DFT results

1. hydroxylated m-ZrO2(-111) slab with 4.5 bridge-bonded OH per nm² of surface, surface Zr atom (bonded to 6 O, and to N of the adsorbate; 1.5 Å below the adsorbate-free surface's top heavy atom) beside intact adsorbed trisilylamine, coverage 0.75 per nm²: r²SCAN on r²SCAN+rVV10 geometries Bader charge of Zr (ground state) 2.65 e, Bader charge of Zr (with the core hole, counting its charge) 2.70 e